Computed values

Formula	Symmetry	Method	Result
Rb2TcBr5Cl	I4mm	r2SCAN+rVV10	energy above the ground-state hull 3 meV atom⁻¹; crystal binding energy relative to isolated atoms 3.28 eV atom⁻¹; density ρ 4.24 g/cm3
InAl3Sb4	P-43m	r2SCAN+rVV10	electron DOS mass mde 0.31 m_0; electron effective density of states (Nc) at 300 K 4.3e+18 cm^-3; CB1–CB2 separation 0.24 eV; hole effective mass 0.40 m_0; DOS effective mass m*_DOS (holes) 1.5 m_0; VB effective density of states at 300 K 4.6e+19 cm^-3
monoclinic Cs₂US₂Br₄	C2/m	r2SCAN + SOC	r2SCAN-calculated gap including spin-orbit effects 1.09 eV
orthorhombic HfZrZn₂Al	Amm2	r2SCAN	imaginary part of the interband dielectric function at 0.5 eV 51; imaginary part of the interband dielectric function at 0.75 eV 49; imaginary part of the interband dielectric function at 1 eV 42; imaginary part of the interband dielectric function at 1.25 eV 28; imaginary part of the interband dielectric function at 1.5 eV 23; imaginary part of the interband dielectric function at 2 eV 18
LaCu2InO4	P-3m1	r2SCAN	shear elastic modulus 23.8 GPa; modulus of elasticity 66.7 GPa; Poisson coefficient 0.40; density ρ 5.76 g/cm3; bulk modulus −V(∂P/∂V) 111 GPa; elastic anisotropy index Aᵁ 2.9
trigonal Y₃Ga₅ZrO₁₄	P321	r2SCAN	shear elastic modulus 33.9 GPa; modulus of elasticity 94.4 GPa; Poisson coefficient 0.39; density ρ 5.45 g/cm3; bulk modulus −V(∂P/∂V) 142 GPa; elastic anisotropy index Aᵁ 1.6
tetragonal VFe₂Rh	P4/mmm	r2SCAN + SOC	magnetocrystalline anisotropy constant -0.91 MJ/m³; magneto-crystalline anisotropy energy E_MCA -0.097 meV per magnetic atom; spin magnetization μ₀M 0.85 T
tetragonal Cs₂CrIF₆	I4/mmm	r2SCAN+U	closest Cr–F contact distance 1.89 angstrom; closest I–F contact distance 2.11 angstrom; closest Cs–F contact distance 3.33 angstrom
monoclinic Mg₃In₄Bi₅	C2/m	r2SCAN+rVV10	heat of formation 0.0 eV atom⁻¹
tetragonal Mg₅Zn₂In	I4/mcm	r2SCAN	average Mg Bader charge 1.41 e; average Zn Bader charge -2.12 e; average In Bader charge -2.84 e
CoRuRh2	Pmmm	r2SCAN	worst-axis resistivity scaling figure of merit ρ0 × λ 11.2 ×10⁻¹⁶ Ω m²
trigonal HgZnNiF₆	P-31c	r2SCAN+U	closest Ni–F contact distance 2.00 angstrom; closest Zn–F contact distance 2.03 angstrom; closest Hg–F contact distance 2.32 angstrom
trigonal Ca₂MgIn₆	P-3m1	r2SCAN	imaginary part of the interband dielectric function at 3 eV 11; imaginary part of the interband dielectric function at 5 eV 3.7
rhombohedral Ca₂Pd₃Pt	R-3m	r2SCAN	DOS at the Fermi level 0.58 per eV per atom
orthorhombic Zr₂Ni₃Si₄	Cmce	r2SCAN	average Zr Bader charge 1.50 e; average Ni Bader charge -0.70 e; average Si Bader charge -0.23 e
HfPt9Zn2	P4/mmm	r2SCAN	unscreened intraband plasma energy 4.62 eV; lowest unscreened intraband plasma energy over electric-field directions 3.65 eV; αs (opaque sample) 38 %; fraction of daylight transmitted by a 10-nm-thick film 12 %; hyperbolic spectral bandwidth Δ(ħω) 0.00 eV; average interband dielectric loss factor ε″ over the 800–2500 nm band 35
K2InNpCl6	C2/m	r2SCAN+rVV10	energy above the ground-state hull 100 meV atom⁻¹; crystal binding energy relative to isolated atoms 3.79 eV atom⁻¹; density ρ 3.22 g/cm3; E_form (SOC) -2.039 eV atom⁻¹
BaRu4Sn6	I-42m	r2SCAN	imaginary part of the interband dielectric function at 3 eV 18; imaginary part of the interband dielectric function at 5 eV 9.8
Ba3PbUS6	R-3c	r2SCAN+rVV10	magnitude of the U spin magnetic moment with spin-orbit coupling 1.75 μB
SrPd3Zn9	C2/m	r2SCAN	imaginary part of the interband dielectric function at 0.5 eV 160; imaginary part of the interband dielectric function at 0.75 eV 83; imaginary part of the interband dielectric function at 1 eV 46; imaginary part of the interband dielectric function at 1.25 eV 28; imaginary part of the interband dielectric function at 1.5 eV 18; imaginary part of the interband dielectric function at 2 eV 11
triclinic C₁₆H₂₄Br₂O₈	P-1	r2SCAN+rVV10	shear elastic modulus 5.5 GPa; modulus of elasticity 14.6 GPa; Poisson coefficient 0.33; density ρ 1.78 g/cm3; bulk modulus −V(∂P/∂V) 13.8 GPa; elastic anisotropy index Aᵁ 5.5
rhombohedral CaSn₃Cl₈	R-3m	r2SCAN+rVV10 shifted to the HSE06 gap	photon energy at which the direct absorption coefficient reaches 1 μm⁻¹ 3.83 eV; calculated absorption onset relative to the band gap 0.45 eV; photon energy at which the direct absorption coefficient reaches 10 μm⁻¹ 4.15 eV; direct-transition absorption coefficient α(589 nm) 0.00 per μm; theoretical maximum power conversion efficiency of a 0.5 μm thick solar cell from direct absorption 0.2 %
SrAg3In	Imma	r2SCAN	unscreened intraband plasma energy 5.05 eV; lowest unscreened intraband plasma energy over electric-field directions 4.86 eV; lowest plasmon energy 7.68 eV; −Re(ε)/Im(ε) at a wavelength of 633 nm 1.6; αs (opaque sample) 22 %; fraction of daylight transmitted by a 10-nm-thick film 42 %
orthorhombic CuRh₂F₁₁	Iba2	r2SCAN+rVV10	density ρ 4.15 g/cm3
Rb2TlMoCl6	P21/m	r2SCAN+U+rVV10	principal component of the electric field gradient at the thallium site -5.65 ×10²¹ V/m²; thallium electric field gradient (EFG) asymmetry parameter 0.54; principal component of the electric field gradient at the molybdenum site 0.30 ×10²¹ V/m²; molybdenum electric field gradient (EFG) asymmetry parameter 0.98; Mo quadrupolar coupling magnitude 0.158 MHz; maximum molybdenum nuclear quadrupole resonance (NQR) frequency 0.042 MHz
orthorhombic Sc₂AuS	Cmcm	r2SCAN	closest Sc–S contact distance 2.57 angstrom; closest Sc–Au contact distance 2.74 angstrom
tetragonal Mg₃₀TiVO₃₂	P4/mmm	r2SCAN+U	average Mg Bader charge 1.74 e; average Ti Bader charge 1.51 e; average V Bader charge 1.45 e; average O Bader charge -1.73 e
C17H14O3	Cmc21	r2SCAN+rVV10 shifted to the HSE06 gap	photon energy at which the direct absorption coefficient reaches 1 μm⁻¹ 3.69 eV; calculated absorption onset relative to the band gap 0.03 eV; photon energy at which the direct absorption coefficient reaches 10 μm⁻¹ 3.73 eV; direct-transition absorption coefficient α(589 nm) 0.00 per μm; theoretical maximum power conversion efficiency of a 0.5 μm thick solar cell from direct absorption 0.6 %
tetragonal CeCd(AsO₄)₂	I-4m2	r2SCAN shifted to the HSE06 gap	n∞ 1.99; electronic dielectric constant 3.94; n at 589 nm 2.08; Δn(λ → ∞) 0.115; optical birefringence at 589 nm 0.134; νd 12
tetragonal Fe₃Ir	P4/mmm	r2SCAN	ε1 at 633 nm 0.63; Im(ε) at 633 nm 22
monoclinic Ca₂EuI₆	C2/m	HSE06	calculated minimum direct band gap 3.13 eV; calculated band gap including spin-orbit coupling 2.87 eV
rhombohedral La₂MnIr₃	R-3m	r2SCAN	Mn quadrupolar coupling magnitude 49.4 MHz; maximum manganese nuclear quadrupole resonance (NQR) frequency 14.8 MHz